Compound	Space group	Method	Calculated VBM–CBM gap [eV]
C$_{20}$H$_{18}$N$_{2}$O$_{8}$	P$\bar{1}$	r2SCAN+rVV10	2.36
SrCuV2O7	Pnma	HSE06 hybrid DFT	3.62
CaF$_{6}$Pu	Fm$\bar{3}$m	HSE06 hybrid DFT	4.07
ZrSb(PO4)3	R3c	HSE06 hybrid DFT	4.40